* GaAl2AsSb2(100) surface (I-4m2), 10.6 Å thick film: HISS ionization potential (IP) 5.38 eV